Crystal & Space group & System & Method & Remark & Result \\
\hline
Zn$_{5}$Au$_{2}$Co & I4/mmm & - & HSEsol & - & calculated energy gap 0.00 eV \\
Ga$_{5}$Cd$_{3}$Mg & Fmm2 & - & HSE06 hybrid DFT & - & D(E) averaged from about 0.4 eV below to about 0.4 eV above E$_{F}$ 0.346 states/eV per atom; excess enthalpy over a mechanical mixture of I4/mmm MgCd$_{8}$ and I4/mmm MgGa$_{8}$ 31.16 meV atom⁻¹ \\
Al$_{3}$Cu$_{2}$CoZrHf$_{2}$ & Amm2 & (110) surface plane, 5.6 Å thick film & r²SCAN+rVV10 & doubtful: it includes the strain energy of another functional's geometry & surface energy γ 2.58 J/m2 \\
TaNb7AsP7 & P2 & neutral As-on-P antisite (site 3 of 5), 32-atom cell & r2SCAN meta-GGA & - & D(E) averaged from about 0.4 eV below to about 0.4 eV above E$_{F}$ 0.223 states/eV per atom \\
Al$_{4}$Ti$_{2}$Hf & I4/mmm & - & PET-OMAD-S (machine-learned potential) & - & E$_{form}$ -0.38 eV per atom \\
AlGaIr$_{2}$Ca$_{2}$ & C2/c & $\mathrm{Ag_{Ir}}$ defect, on 1 of 8 sublattice sites & r²SCAN+SOC & doubtful: it includes the strain energy of another functional's geometry & substitution energy E$_{sub}$ 0.95 eV \\
CoRb$_{2}$F$_{6}$ & Fm$\bar{3}$m & - & DFT (PBEsol) & doubtful & E$_{form}$ -2.29 eV per atom \\
Zn$_{2}$SiO$_{4}$ & I$\bar{4}$2d & $\mathrm{Mo_{Zn}}$ defect, on 1 of 16 sublattice sites & HSE06 hybrid DFT & - & substitution energy E$_{sub}$ 3.41 eV \\
Cu$_{2}$Co$_{4}$Nb$_{3}$Ti & Amm2 & - & PET-OMat-S (machine-learned potential) & - & volume 14.0 Å³ per atom \\
AgCa$_{2}$ & I4/mcm & $\mathrm{V_{Ag}}^{×}$ defect, Ag-rich limit, 24-atom supercell & r2SCAN meta-GGA & - & E$_{form}$ 0.87 eV \\
Sn$_{2}$CaS$_{5}$ & Pmmn & 2D sheet, 3-layer slab & r²SCAN+rVV10 & - & ionization potential 6.59 eV \\
Pb$_{4}$Cs$_{4}$I$_{3}$Cl$_{9}$ & Pm & - & r2SCAN meta-GGA & - & hole eff. mass (directional harmonic avg.) 1.766 m0; excess enthalpy over a mechanical mixture of Pnma CsPbI$_{3}$ and Pnma CsPbCl$_{3}$ 17.59 meV atom⁻¹ \\
YLa$_{5}$Sb$_{6}$ & C2/m & (010) surface plane, 6.8 Å thick film & r2SCAN meta-GGA & - & work function φ 3.52 eV \\
InPdBa & P2$_{1}$3 & - & TM & doubtful: it includes the strain energy of another functional's geometry & E$_{form}$ -0.47 eV per atom \\
BiSbIn$_{6}$S$_{12}$ & Pm & - & DFT-LDA & - & calculated energy gap 1.41 eV \\
NbHf$_{3}$C$_{4}$ & Cmmm & - & r2SCAN meta-GGA & - & D(E) averaged from about 0.4 eV below to about 0.4 eV above E$_{F}$ 0.211 states/eV per atom \\
VMgO$_{3}$ & Cmcm & (110) surface plane, 18.6 Å thick film & r2SCAN meta-GGA & - & largest local magnetic moment (spin contribution) 0.790 μ_B \\
Bi$_{2}$Ca$_{2}$Sr$_{2}$S & I4/mmm & - & DFT-LDA & - & hole eff. mass (directional harmonic avg.) 0.169 m0 \\
Sc2Cr2CSi2 & C2/m & (100) surface, 8.5 Å film & DFT (PBEsol) & - & mean NN distance 2.137 Å; film thickness (nucleus to nucleus) 7.610 Å; minimum atomic pair distance r$_{min}$ 1.824 Å \\
VTaSnS$_{6}$ & Cm & - & DFT-LDA & - & D(E) averaged from about 0.2 eV below to about 0.2 eV above E$_{F}$ 0.495 states/eV per atom; spin polarization near the Fermi level 45.86 %; largest local magnetic moment (spin contribution) 1.238 μ_B \\
ordered PtS$_{0.25}$Se$_{1.75}$ & P3m1 & $\mathrm{Li_{i}}^{×}$ defect, vs. pure elements, 36 atoms/cell & rVV10 & - & E$_{form}$ -0.99 eV \\
Au8Sn & I4/mmm & (001) surface, 6.1 Å film & DFT-LDA & - & work function φ 4.93 eV \\
ordered Hf$_{0.5}$Zr$_{1.5}$Au & P4mm & (110) surface plane, 4.6 Å thick film & r²SCAN+rVV10+SOC & - & calculated energy gap 0.00 eV \\
CrTi$_{2}$Zr$_{2}$N$_{5}$ & I4mm & $\mathrm{V_{Ti}}^{×}$ defect (site 1 of 2), simulation box of 50 atoms & HSE12s & not the ground state & largest local magnetic moment (spin contribution) 3.080 μ_B \\
Al$_{2}$NP & Cm & (010) surface plane, 5.2 Å thick film & DFT (PBEsol) & - & electron affinity (EA) 4.44 eV \\
Mn3Cu4Ge2 & P-62m & Si substituting for Ge, 1 in 6 & HISS & - & D(E) averaged from about 0.4 eV below to about 0.4 eV above E$_{F}$ 0.242 states/eV per atom; spin polarization near the Fermi level -20.63 %; net spin magnetisation per cell 34.36 μ_B; largest local magnetic moment (spin contribution) 4.076 μ_B \\
Sc$_{2}$S$_{2}$BrI & Pmm2 & 2D sheet, 1-layer & rVV10 & - & hole eff. mass (directional harmonic avg.) 0.359 m0 \\
ordered Mg$_{0.5}$Hg$_{0.5}$I & R$\bar{3}$m & (11$\bar{2}$0) surface plane, 8.2 Å thick film & sX-LDA & doubtful: the cells may differ in a second way, such as a distortion that only some of them made, so their differences needn't come from the stated change & electron affinity (EA) 3.09 eV \\
Al$_{3}$Sc$_{2}$La & P4/mmm & (110) surface plane, 12.2 Å thick film & HSE06 hybrid DFT & - & work function φ 3.45 eV \\
MnFe$_{8}$Si$_{15}$ & I4mm & - & PBEsol+DMFT & - & largest long-lived d-shell local moment in the paramagnetic state 3.180 μ_B; maximum short-time (τ = 0) d-shell moment 3.405 μ_B \\
Cd4OF6 & P42/nmc & H substituting for F (site 1 of 2), 1 in 24 & HSE12s & - & calculated largest spacing between adjacent energy levels near the Fermi level 3.789 eV; calculated energy gap between occupied and unoccupied states 3.789 eV \\
Cs$_{2}$Sr$_{2}$AsBi & P4mm & $\mathrm{V_{As}}^{×}$ defect, vs. pure elements, 24 atoms/cell & r2SCAN meta-GGA & - & E$_{form}$ 4.03 eV \\